Computed values

DFT-PBEsol predicts that a neutral sulfur-on-lead antisite (next to 5 S and 1 Se) in ordered PbS0.75Se0.25 in Fmm2 (supercell size: 32 atoms) (remark: doubtful: the moment doesn't fit the electron count, so bands are partly filled on this k-mesh) has a total spin moment m_s of the cell of 1.274 μB and a largest local spin magnetic moment μ_spin of 0.356 μB.
TM predicts that Hf6Ga2N in P-3m1 has a mean atomic volume of 17.8 Å³ per atom.
DFT-PBEsol gives an aluminum-for-platinum substitution in strontium cobalt platinum oxide (Sr3CoPtO6) in R-3c (on 1 of 4 sublattice sites) (remark: doubtful: the run may have ended in a false, metastable or unconverged electronic or spin state) a substitution energy E_sub of -6.19 eV.
DFT-PBEsol gives a neutral missing francium atom (next to 4 F and 2 H) in Fr5HF4 in I4/m (supercell size: 30 atoms) a total spin moment m_s of the cell of 1 μB and a largest local spin magnetic moment μ_spin of 0.319 μB.